{"formula": "hafnium aluminum silicide Hf₂AlSi₂", "sg": "Immm, no. 71", "xc": "DFT-LDA", "D(E) averaged from about 0.2 eV below to about 0.2 eV above E_F [states/eV per atom]": 0.410}
{"formula": "MgY₂Sc intermetallic", "sg": "P4mm, no. 99", "case": "neutral vacancy on the yttrium sublattice (next to 4 Sc and 8 Y), periodic cell with 32 atoms", "xc": "r2SCAN meta-GGA", "D(E) averaged from about 0.4 eV below to about 0.4 eV above E_F [states/eV per atom]": 1.354}
{"formula": "ordered Al₂Te₂.₅S₀.₅", "sg": "Cm, no. 8", "xc": "OFR2", "calculated energy band gap [eV]": 1.68}
{"formula": "silver bismuth fluoride AgBiF₄", "sg": "P4/mmm, no. 123", "case": "(101) facet, 6.5 Å thick film", "xc": "HSE06 hybrid DFT", "γ_surf [J/m2]": 0.22}
{"formula": "Ag5Pb2O6", "sg": "P-31m", "case": "As substituting for Pb, 25% As", "xc": "r²SCAN+rVV10", "D(E) averaged from about 0.4 eV below to about 0.4 eV above E_F [states/eV per atom]": 0.061}
{"formula": "VPd₅ intermetallic", "sg": "Cmmm, no. 65", "case": "(010) facet, 11.4 Å thick film", "xc": "PET-OMat-S (machine-learned potential)", "γ_surf [J/m2]": 1.42}
{"formula": "Ta5Nb2Ni6", "sg": "R-3m", "xc": "HSE06 hybrid DFT", "calculated energy band gap [eV]": 0.00}
{"formula": "TaPtAl intermetallic", "sg": "F4̄3m, no. 216", "xc": "r2SCAN meta-GGA", "bulk elastic modulus [GPa]": 190}
{"formula": "Ba₄GeBr₄", "sg": "C2/m, no. 12", "xc": "DFT (PBEsol)", "calculated energy band gap [eV]": 0.25}
{"formula": "ordered Hf₀.₇₅Ti₀.₂₅Se₂", "sg": "P3̄m1, no. 164", "xc": "r²SCAN+D3(BJ)", "unit-cell edge length a [angstrom]": 3.706, "lattice parameter c [angstrom]": 24.63}
{"formula": "magnesium scandium nitride Mg₂Sc₆N", "sg": "Fm3̄m, no. 225", "case": "(111) facet, 15.7 Å thick film", "xc": "HISS", "work function [eV]": 4.06}
{"formula": "GaPSSe3", "sg": "P1", "case": "Cl substituting for S, 1 in 6", "xc": "r²SCAN0", "calculated maximum gap around the Fermi energy [eV]": 2.270, "calculated electronic gap between occupied and empty levels [eV]": 2.270, "cell spin magnetic moment [Bohr magnetons]": 1, "largest local magnetic moment (spin contribution) [Bohr magnetons]": 0.252}
{"formula": "NbVAu₁₀ intermetallic", "sg": "C2/m, no. 12", "xc": "MACE-MPA-0 (machine-learned potential)", "remark": "not the ground state", "transverse acoustic velocity v_T in polycrystalline form [km s⁻¹]": 1.312, "Θ_D (elastic) [K]": 169.3}
{"formula": "ScInGaAlO₆", "sg": "R3, no. 146", "xc": "DFT (PBEsol)", "bulk elastic modulus [GPa]": 144}
{"formula": "fluorite-type CoSi₂", "case": "molybdenum substitutional on cobalt, 1 out of 8", "xc": "HSE06 hybrid DFT", "energy of substitution [eV]": 1.55}
{"formula": "Sr₂Pd₂Au₂As₂BiSb", "sg": "Imma, no. 74", "xc": "rVV10", "remark": "doubtful: it includes the strain energy of another functional's geometry", "formation enthalpy [eV/atom]": -0.53}
{"formula": "GeS2", "sg": "Fdd2", "case": "In substituting for Ge (site 1 of 2), 1 in 12", "xc": "N12", "cell spin magnetic moment [Bohr magnetons]": 0.999, "largest local magnetic moment (spin contribution) [Bohr magnetons]": 0.087}
{"formula": "cobalt magnesium silicide Co₂MgSi", "sg": "Immm, no. 71", "xc": "DFT-LDA", "D(E) averaged from about 0.4 eV below to about 0.4 eV above E_F [states/eV per atom]": 0.529}
{"formula": "francium sodium hydride FrNaH₂", "sg": "P4/nmm, no. 129", "case": "(100) facet, 13.5 Å thick film", "xc": "r2SCAN meta-GGA", "γ_surf [J/m2]": 0.24}
{"formula": "monoclinic TaTe₂", "sg": "C2/m, no. 12", "xc": "DFT-LDA", "remark": "doubtful: it includes the strain energy of another functional's geometry", "formation enthalpy [eV/atom]": -0.37}
{"formula": "ordered In₀.₂Al₀.₈P₀.₂As₀.₈", "sg": "Cm, no. 8", "case": "(010) facet, 8.1 Å thick film", "xc": "DFT-LDA", "remark": "doubtful: it includes the strain energy of another functional's geometry", "γ_surf [J/m2]": 0.87}
{"formula": "Ir7In", "sg": "Fm-3m", "xc": "vdW-DF-cx", "D(E) averaged from about 0.4 eV below to about 0.4 eV above E_F [states/eV per atom]": 0.833}
{"formula": "lithium gadolinium oxide LiGdO₂", "sg": "Pnma, no. 62", "case": "(001) facet, 7.9 Å thick film", "xc": "r2SCAN meta-GGA", "electron affinity χ [eV]": 2.13}
{"formula": "V5B2P", "sg": "I4/mcm", "case": "neutral P-on-V antisite (14-fold site), 32-atom cell, from the pure elements", "xc": "MACE-MPA-0 (machine-learned potential)", "E_form [eV]": 1.06}
{"formula": "Pd12InSb3", "sg": "P4/mmm", "case": "neutral In-on-Pd antisite (site 4 of 5), 32-atom cell, from the pure elements", "xc": "r2SCAN meta-GGA", "E_form [eV]": 0.49}
{"formula": "Zr₃PtNi₂Zn₃ intermetallic", "sg": "P6̄2m, no. 189", "xc": "DFT (PBEsol)", "bulk elastic modulus [GPa]": 152}
{"formula": "strontium platinum gold nitride Sr₂PtAuN", "sg": "P4/mmm, no. 123", "case": "neutral vacancy on the nitrogen sublattice, 30-atom supercell, elemental reference states", "xc": "vdW-DF3-opt1", "remark": "doubtful: it includes the strain energy of another functional's geometry", "E_form [eV]": 2.03}
{"formula": "Sr2InRh3Sn4", "sg": "P-4m2", "case": "neutral In-on-Sn antisite (site 2 of 3), 30-atom cell", "xc": "OFR2", "D(E) averaged from about 0.4 eV below to about 0.4 eV above E_F [states/eV per atom]": 0.610}
{"formula": "scandium rhodium arsenide ScRhAs", "sg": "P6̄2m, no. 189", "case": "(101̄0) facet, 22.7 Å thick film", "xc": "r2SCAN meta-GGA", "work function [eV]": 3.52}
{"formula": "HfSn₂SiO₈", "sg": "Immm, no. 71", "xc": "LAK", "V/N [Å³/atom]": 11.3}
{"formula": "Zr4GeC2As", "sg": "P-6m2", "xc": "r2SCAN meta-GGA", "V/N [Å³/atom]": 16.5}
{"formula": "Ti4MoNi", "sg": "P4/mmm", "case": "neutral Ni vacancy, 24-atom cell, from the pure elements", "xc": "DFT (PBEsol)", "E_form [eV]": 2.05}